DFT results

formula  space group  theory  DOS within ~0.4 eV of EF [states/eV per atom]
trigonal Y3Zr2N4  P-3m1, No. 164  LDA  0.398
monoclinic La2AuGe  P21/m, No. 11  HSE06  0.774